1. HgO [P3121]: DFT (PBE) density 9.723 g/cm³, mean distance to the nearest neighbour 2.057 Å, lattice constant a 3.776 Å, lattice constant c 8.985 Å, shortest distance from Hg to another atom 2.057 Å [expt.: density = 11.14 g/cm³ (trigonal), a = 3.577, c = 8.681 Å (trigonal)]
2. PrBiS2Cl2 [P4mm]: PBE+D3(BJ) density 5.953 g/cm³, mean distance to the nearest neighbour 2.749 Å, lattice constant a 4.219 Å, lattice constant c 7.598 Å, mean distance from the S site to its first shell of neighbours 2.940 Å
3. Mn₂Fe₅NiB₄ [Pm]: DFT (LDA) density 8.207 g/cm³, mean distance to the nearest neighbour 2.071 Å, lattice constant a 4.967 Å, lattice constant b 4.018 Å, lattice constant c 4.979 Å, β of the conventional cell 90.70 °
4. InB₅N₃As₃ [Cm]: DFT (PBEsol) density 4.966 g/cm³, mean distance to the nearest neighbour 1.671 Å, lattice constant a 6.048 Å, lattice constant b 9.357 Å, lattice constant c 5.286 Å, β of the conventional cell 103.1 °
5. ZrPtSSe3 [P3m1]: PBE+D3(BJ) density 7.039 g/cm³, mean distance to the nearest neighbour 2.558 Å, lattice constant a 3.704 Å, lattice constant c 11.02 Å, mean distance from the Zr site to its 6 nearest neighbours 2.630 Å
6. Sr₂TiIrO₆ [I4/m]: DFT (PBE) density 6.876 g/cm³, mean distance to the nearest neighbour 2.105 Å, lattice constant a 5.579 Å, lattice constant c 7.934 Å, mean distance from the Ir site to its 6 nearest neighbours 2.004 Å
7. B2 MgSc [Pm3̄m], started as Pmma: DFT (PBEsol) density 2.541 g/cm³, mean distance to the nearest neighbour 3.086 Å, lattice constant a 3.564 Å, shortest distance from Sc to another atom 3.086 Å [expt.: a = 3.597 Å (CsCl type, 298 K)]
8. Ta₂W₃CN₄ [P3m1]: DFT (PBE) density 15.29 g/cm³, mean distance to the nearest neighbour 2.202 Å, lattice constant a 2.922 Å, lattice constant c 14.41 Å, mean distance from the W site to its 6 nearest neighbours 2.201 Å